DFT results

We ran DFT (r2SCAN) on Ca1 Pd4 Sc2 Zn1 [R-3m] and found that its reflectance (450 nm) is 39 %, its reflectance (550 nm) is 43 %, its reflectance (633 nm) is 44 % and its reflectance (650 nm) is 48 %.
We ran r2SCAN shifted to the HSE06 gap with spin–orbit coupling on BaU2O7 [I41/amd] and found that its refractive index at 589 nm (across c) is 2.17 and its refractive index at 589 nm (along c) is 1.90.
We ran r2SCAN+rVV10 on ordered InAs0.5P0.5 [I-42d] and found that its electrons per atom (filled shells, In 5s) is 1.0, its band centre from the valence band top (filled shells, In 5s) is -5.96 eV, its electrons per atom (filled shells, In 5p) is 1.7, its electrons per atom (filled shells, As 4s) is 1.5, its band centre from the valence band top (filled shells, As 4s) is -10.54 eV and its electrons per atom (filled shells, As 4p) is 3.8.
When L12 Mn3Sb is calculated with DFT (r2SCAN), the log moment slope with log volume is 0.75 and the hydrostatic bulk modulus is 69.4 GPa.
We ran DFT (r2SCAN) on Y5Ge3O [P63/mcm] and found that its plasma frequency is 1.70 eV, its rms Fermi velocity is 2.67 ×10⁵ m/s, its resistivity times mean free path is 47.5 ×10⁻¹⁶ Ω m², its lowest plasma frequency is 1.64 eV, its highest plasma frequency is 1.80 eV and its resistivity times mean free path along best axis is 35.1 ×10⁻¹⁶ Ω m².
When C34H22N2S6 [P-1] is calculated with r2SCAN+rVV10, the volume is 10.4 Å³/atom.
When Au6 Ge4 Sr1 [I-42m] is calculated with DFT (r2SCAN), the states at the Fermi level per eV per atom of its element (Sr 4d) is 0.25, the states at the Fermi level per eV per atom of its element (Au 5d) is 0.073, the states at the Fermi level per eV per atom of its element (Ge 4s) is 0.044 and the states at the Fermi level per eV per atom of its element (Ge 4p) is 0.33.
When Ca1 Pd5 Sb2 [Immm] is calculated with DFT (r2SCAN), the mean Bader charge (Ca) is 1.46 e, the mean Bader charge (Pd) is -0.40 e and the mean Bader charge (Sb) is 0.26 e.
We ran r2SCAN+U on O6 Pu1 Rb2 Tl3 [C2/m] and found that its calculated band gap is 1.56 eV.
We ran DFT (r2SCAN) on Ni4Cu2Si7 [C2/m] and found that its field gradient Vzz (Cu) is -4.31 ×10²¹ V/m², its field gradient's asymmetry (Cu) is 0.61, its quadrupole coupling size (Cu) is 22.9 MHz and its highest NQR line (Cu) is 12.1 MHz.
We ran r2SCAN+rVV10 on YAsS4 [P-1] and found that its bulk over shear modulus is 1.68, its longitudinal sound speed is 3.43 km/s, its transverse sound speed is 1.97 km/s, its mean sound speed is 2.19 km/s, its Debye temperature is 225 K and its minimum lattice thermal conductivity is 0.49 W/(m K).
We ran DFT (r2SCAN) on SnSi2O6 [C2/c] and found that its elastic constant (C46) is -6.4 GPa.
We ran r2SCAN with spin–orbit coupling on C2H8NO3P [P212121] and found that its valence spin splitting is 3 meV and its conduction spin splitting is 0.00 meV.
When Ga1 Ge3 La2 Rh4 [P-4m2] is calculated with DFT (r2SCAN), the energy of formation is -0.94 eV/atom.
When Fe2 Nb1 Te3 [P21/m] is calculated with r2SCAN+rVV10, the bulk modulus is 30 GPa.
When Al4 Ca2 Mg1 Pt3 [P-4m2] is calculated with DFT (r2SCAN), the resistivity times mean free path along worst axis is 31.0 ×10⁻¹⁶ Ω m².
When Mn6 Nb1 Zr5 [Immm] is calculated with r2SCAN with spin–orbit coupling, the magnetic anisotropy constant is 0.33 MJ/m³, the magnetic anisotropy energy is 0.077 meV per magnetic atom, the magnetic anisotropy field is 1.0 T, the magnetic hardness parameter is 0.81, the bound on the energy product is 128 kJ/m³ and the spin magnetisation is 0.80 T.
When In3 Sc2 [Fdd2] is calculated with DFT (r2SCAN), the elastic constant (C11) is 132 GPa, the elastic constant (C12) is 34.5 GPa, the elastic constant (C13) is 46.7 GPa, the elastic constant (C22) is 133 GPa, the elastic constant (C23) is 45.2 GPa and the elastic constant (C33) is 114 GPa.
When Cr1 S6 Ti3 [R-3] is calculated with DFT (r2SCAN), the elastic constant (C15) is -3.9 GPa.
We ran r2SCAN+rVV10 on Ba1 Br6 In1 K1 [P-31c] and found that its nearest neighbours (In–Br) is 2.69 Å, its nearest neighbours (Ba–Br) is 3.22 Å and its nearest neighbours (K–Br) is 3.25 Å.
When Ag1 Mg1 Pd4 [C2/m] is calculated with DFT (r2SCAN), the absorption of a small sphere in water (400 to 700 nm) is 19 μm²/μm³ and the absorption of a small sphere in water (700 to 1350 nm) is 5.9 μm²/μm³.
When ZrPd8Cu2 [C2/m] is calculated with DFT (r2SCAN), the volume is 14.8 Å³/atom.
When Mg2Ru2Si [P4/mbm] is calculated with DFT (r2SCAN), the mean Bader charge (Mg) is 1.57 e, the mean Bader charge (Ru) is -1.73 e and the mean Bader charge (Si) is 0.32 e.
We ran DFT (r2SCAN) on SrPt2Ga2 [I4/mmm] and found that its plasma frequency is 5.99 eV, its rms Fermi velocity is 7.68 ×10⁵ m/s, its resistivity times mean free path is 11.0 ×10⁻¹⁶ Ω m², its lowest plasma frequency is 4.58 eV, its highest plasma frequency is 6.59 eV and its resistivity times mean free path along best axis is 8.97 ×10⁻¹⁶ Ω m².